amorphous HfO2 with 6.7 × 10¹⁴ OH cm⁻² originally, after conversion of 6.7 × 10¹⁴ cm⁻² of them to Cl, 1.20 nm² cell
functional: RPBE//r2SCAN+rVV10
remark: a rebuilt layer, which a real surface needn't reach; one patch of a glass that a learned potential made
vacuum level shift relative to the unmodified surface, referenced to the electrostatic potential deep in the slab: 2.18 eV

HF/Si(100) at a coverage of 3.4 HF per nm², starting from the clean p(2×2) buckled-dimer surface, 1.18 nm² cell
functional: r2SCAN+rVV10
remark: this method missed its lab check on level shifts
vacuum level shift relative to the unmodified surface, referenced to the electrostatic potential deep in the slab: 0.36 eV